Simulation summary

[r2SCAN+rVV10] Zn2Sn2As3P [C2]: density = 5.34 g/cm³, energy above competing phases = 2 meV/atom, cohesive energy = 3.13 eV/atom